First-principles data

- clean (110) surface of tungsten, reaction [C4H9S]* + MoCl5 → Cl* + [C4H9S]MoCl4 at a full inhibitor layer of butanethiol (bound by BuSH → C4H9S* + ½ H2; 6.1 per nm²), less one molecule per cell,, 1.48 nm² cell, gas at 10 Pa: transition-state theory on rev-vdW-DF2//r2SCAN+rVV10 (remark: not checked against measurements; from a constrained structure, not a true saddle; the adsorbed precursor is ionized, so this holds only at about one per cell; the reference layer relaxed to a lower form; the top may be a constrained point on the way into the layer; with estimated vibrations) log₁₀ of the net reaction rate per surface site (s⁻¹) at 250 °C, side reactions ignored 0.0, log₁₀ of the net reaction rate per surface site (s⁻¹) at 400 °C, side reactions ignored 1.9, log₁₀ of the net reaction rate per surface site (s⁻¹) at 550 °C, side reactions ignored 1.5
- OH-terminated amorphous SiO$_{2}$ (4.1 OH nm⁻²), reaction O-H* + AlH3(NMe3) → O-AlH2(NMe3)* + H2 (AlH3(NMe3) = trihydrido(trimethylamine)aluminium) at a full inhibitor layer of (dimethylamino)trimethylsilane (bound by SiMe3(NMe2) + H* → SiC3H9* + C2H7N; 2.8 per nm²), less one molecule per cell,, 1.45 nm² cell, gas at 10 Pa: transition-state theory on r2SCAN+rVV10 (remark: not checked against measurements; one patch of a glass that a learned potential made; the slab has a lower form; with estimated vibrations) log₁₀ of the net reaction rate per surface site (s⁻¹) at 150 °C, side reactions ignored -2.6, log₁₀ of the net reaction rate per surface site (s⁻¹) at 250 °C, side reactions ignored -2.3, log₁₀ of the net reaction rate per surface site (s⁻¹) at 350 °C, side reactions ignored -2.1